Computed values

| compound | symmetry | method | remark | mixing energy relative to In2Al3P5 and In2Al3As5 in the Imm2 structure [meV per atom] |
|---|---|---|---|---|
| ordered In0.4Al0.6As0.8P0.2 | Imm2 | PBE+D3 | doubtful: it includes the strain energy of another functional's geometry | -0.095 |